Simulation summary

Task: estimate the rev-vdW-DF2//r2SCAN+rVV10 result for the reaction Ru(dmbd)(CO)3 → Ru(dmbd)(CO)2* + CO* (Ru(dmbd)(CO)3 = tricarbonyl(2,3-dimethylbutadiene)ruthenium) at a full inhibitor layer of ethanol (bound by EtOH → C2H5O* + ½ H2; 4.7 per nm²) on Cu(111) (clean surface) (A = 1.48 nm² per cell) (remark: not checked against measurements; the inhibitors move aside, over an unknown barrier).
Answer: reaction energy (from the separated reactants to the adsorbed products) 0.94 eV

Q: What does RPBE//rev-vdW-DF2 give for the reaction W((CH3)3CN)(N(CH3)2)2* → W(N(CH3)2)2* + (CH3)3CN* on Si-terminated tetragonal WSi2(112) (remark: this method puts whole depositions too far uphill)?
A: The reaction energy (each species adsorbed separately) is -0.07 eV.

Q: What does RPBE//rev-vdW-DF2 give for the reaction NH3* + O* → NH2* + OH* on Ru/Si-terminated CsCl-type RuSi(110) (remark: not checked against measurements)?
A: The reaction energy (each species adsorbed separately) is 0.29 eV.

Q: What does rev-vdW-DF2//r2SCAN+rVV10 give for the reaction SiCl2* → SiCl* + Cl* (decomposition of an adsorbed fragment; the group's Cl moves to a surface Ge atom that is bonded to its site) bridging neighbouring atoms of two dimers in one row (Si and Si) on Si₀.₅Ge₀.₅(001)-(2×1) at the Si in-plane lattice parameter (ε = −2.0%), otherwise clean (A = 2.36 nm² per surface cell) (remark: not checked against measurements; one random arrangement of the alloy; the reference surface relaxed to a lower form)?
A: The reaction energy is 0.22 eV.